{"compound": "intermetallic MnCoPd6", "space_group": "P4/mmm", "method": "revTPSS", "electronic density of states near the Fermi level (within about 0.2 eV) [states/eV per atom]": 0.908, "spin polarization near EF [%]": -24.57, "largest atomic spin magnetic moment [Bohr magnetons]": 3.969}
{"compound": "platinum selenide (PtSe)", "space_group": "F-43m", "method": "DFT (LDA)", "electronic density of states near the Fermi level (within about 0.2 eV) [states/eV per atom]": 0.858, "⟨vF⟩ [10⁵ m/s]": 6.470}
{"compound": "Ga2NP", "space_group": "P-6m2", "method": "rev-vdW-DF2", "remark": "doubtful", "electronic density of states near the Fermi level (within about 0.2 eV) [states/eV per atom]": 0.088}
{"compound": "calcium silver gold phosphide (Ca2AgAuP2)", "space_group": "P-6m2", "system": "cell parameters taken from Sr2AgAuP2", "method": "DFT-PBE", "remark": "doubtful", "electronic density of states near the Fermi level (within about 0.2 eV) [states/eV per atom]": 0.064}
{"compound": "intermetallic NbTa", "space_group": "R-3m", "method": "WC", "electronic density of states near the Fermi level (within about 0.2 eV) [states/eV per atom]": 1.450}
{"compound": "lead gold zirconium selenide (PbAu2ZrSe4)", "space_group": "Imm2", "method": "DFT-PBE", "electronic density of states near the Fermi level (within about 0.2 eV) [states/eV per atom]": 0.241}
{"compound": "platinum nickel silicide (PtNiSi2)", "space_group": "Pmc21", "system": "pressurized to 10 GPa", "method": "DFT-r2SCAN", "electronic density of states near the Fermi level (within about 0.2 eV) [states/eV per atom]": 0.204}
{"compound": "WVS2Te2", "system": "2D form, under an in-plane biaxial strain of +1.5%", "method": "DFT-r2SCAN", "electronic density of states near the Fermi level (within about 0.2 eV) [states/eV per atom]": 0.342, "spin polarization near EF [%]": -40.55, "largest atomic spin magnetic moment [Bohr magnetons]": 0.779}